Computed values

Q: What does r2SCAN meta-GGA give for Li8SnSiO8 (Amm2) (remark: doubtful)?
A: The directionally averaged hole effective mass (harmonic mean) is 8.668 mₑ.

Q: What does r2SCAN meta-GGA give for GeHfO3 (Pm-3m) (remark: doubtful)?
A: The directionally averaged hole effective mass (harmonic mean) is 1.654 mₑ.

Q: What does DFT (PBEsol) give for Zn2Sn2SiO8 (C2/m) (on the lattice of Cd2Sn2SiO8) (remark: doubtful)?
A: The directionally averaged hole effective mass (harmonic mean) is 7.875 mₑ.

Q: What does r²SCAN+D3(BJ) give for Cs6H4ClF (C2/m) (remark: doubtful)?
A: The directionally averaged hole effective mass (harmonic mean) is 1.697 mₑ.